Calculated properties

rhenium (10-10) deposited on tetragonal germanium dioxide (100) by r2SCAN+rVV10 -> d_min (film–substrate) 2.03 angstrom, interface dipole barrier -0.743 eV
orthorhombic bismuth vanadate (010) deposited on calcium pyrotantalate (100) by r2SCAN+rVV10 -> d_min (film–substrate) 2.06 angstrom, interface dipole barrier 1.15 eV
Im-3m Na(110) on I-42d AgInSe2(110) by r2SCAN+rVV10 -> d_min (film–substrate) 2.84 angstrom, interface dipole barrier -1.60 eV
Pnma Pd3B(001) on F-43m BeTe(110) by r2SCAN+rVV10 -> d_min (film–substrate) 2.09 angstrom, interface dipole barrier 0.273 eV